formula & system & theory & remark & result \\
\hline
β-Si$_{3}$N$_{4}$(0001) (NH$_{2}$: 6.0 nm⁻², NH: 6.0 nm⁻²) & etch step (*N)2(*NH)GeF + HCl(g) → (*N)2GeClF···*NH2 (HCl adding across the Ge-N back bond (to *NH); Ge in place of the reacting Si atom), 1.50 nm² slab model & HSE06-D3(BJ)//r2SCAN+rVV10 with a ωB97M-V cluster correction & r2SCAN+rVV10 missed its lab check on barriers; a higher saddle may lie on the way & relative TS energy (separated reactants = 0) 0.41 eV; backward barrier from a reaction intermediate 0.98 eV \\
bare W(110) surface & reaction [S]* + AlMe2(OiPr) → Me* + [S]AlMe(OiPr)* (AlMe2(OiPr) = isopropoxodimethylaluminium) at a full inhibitor layer of butanethiol (bound by BuSH → C4H9* + S* + ½ H2; 2.7 per nm²), slab cell with a surface area of 1.48 nm² & rev-vdW-DF2//r2SCAN+rVV10 & not checked against measurements; an unconfirmed saddle & E$_{TS}$ − E(separated reactants) 0.28 eV; transition-state energy relative to the adsorbed state 0.85 eV \\
amorphous Al2O3 with 7.2 OH per nm² & reaction O-H* + Mo(NMe2)4 → O-Mo(NMe2)3* + HNMe2 (Mo(NMe2)4 = tetrakis(dimethylamido)molybdenum) at a full inhibitor layer of acetylacetone (enol) (bound by Hacac + OH* → C5H7O2* + H2O; 3.6 per nm²), less one molecule per cell,, 1.11 nm² cell & rev-vdW-DF2//r2SCAN+rVV10 & not checked against measurements; one patch of a glass that a learned potential made; the slab has a lower form & E$_{TS}$ − E(separated reactants) 1.80 eV; transition-state energy relative to the adsorbed state 2.42 eV; ΔE‡ shift of the TS level by the inhibitor (inhibited − uninhibited, best site on each) 2.69 eV; energy of the adsorbed products relative to the separated reactants 1.25 eV; reaction energy from the separated reactants to the separated products 1.35 eV \\
bare Ru(0001) surface & reaction Ru(cymene)(chd) → C16H21Ru* + H* (by C-H scission; Ru(cymene)(chd) = (1,3-cyclohexadiene)(p-cymene)ruthenium) at a full inhibitor layer of butanethiol (bound by BuSH → C4H9S* + ½ H2; 5.7 per nm²), slab cell with a surface area of 1.57 nm² & r2SCAN+rVV10 & not checked against measurements; from a constrained structure, not a true saddle & E$_{TS}$ − E(separated reactants) 6.03 eV; transition-state energy relative to the adsorbed state 6.70 eV; ΔE‡ shift of the TS level by the inhibitor (inhibited − uninhibited, best site on each) 8.40 eV \\
a-SiO$_{2}$ with a surface OH coverage of 4.1 per nm² & reaction O-H* + Hf(OiPr)4 → O-Hf(OiPr)3* + iPrOH (Hf(OiPr)4 = tetraisopropoxohafnium) at a full inhibitor layer of bis(dimethylamino)dimethylsilane (bound by SiMe2(NMe2)2 + H* → SiC4H12N* + C2H7N; 2.1 per nm²), slab cell with a surface area of 1.45 nm² & optB88-vdW//r2SCAN+rVV10 & not checked against measurements; an unconfirmed saddle; one patch of a glass that a learned potential made; the slab has a lower form & E$_{TS}$ − E(separated reactants) -0.55 eV; transition-state energy relative to the adsorbed state 0.74 eV; ΔE‡ shift of the TS level by the inhibitor (inhibited − uninhibited, best site on each) 1.05 eV \\
a-HfO$_{2}$ with a surface OH coverage of 6.7 per nm² & reaction O-H* + HfCp(NMe2)3 → O-Hf(C5H5)(NMe2)2* + HNMe2 (HfCp(NMe2)3 = (cyclopentadienyl)tris(dimethylamido)hafnium) at a full inhibitor layer of pyrrole (bound by pyrrole + OH* → C4H4N* + H2O; 3.3 per nm²), slab cell with a surface area of 1.19 nm² & HSE06-D3(BJ)//r2SCAN+rVV10 & not checked against measurements; one patch of a glass that a learned potential made & E$_{TS}$ − E(separated reactants) 0.57 eV; transition-state energy relative to the adsorbed state 1.69 eV; ΔE‡ shift of the TS level by the inhibitor (inhibited − uninhibited, best site on each) 2.32 eV \\
bare TiN(100) slab & reaction [C6H6N]* + Ru(tmm)(CO)3 → [C6H6N]Ru(tmm)(CO)2* + CO (Ru(tmm)(CO)3 = tricarbonyl(trimethylenemethane)ruthenium) at a full inhibitor layer of aniline (bound by aniline → C6H6N* + ½ H2; 4.5 per nm²), less one molecule per cell,, slab cell with a surface area of 1.78 nm² & rev-vdW-DF2//r2SCAN+rVV10 & not checked against measurements; an unconfirmed saddle & E$_{TS}$ − E(separated reactants) 2.11 eV; transition-state energy relative to the adsorbed state 2.27 eV \\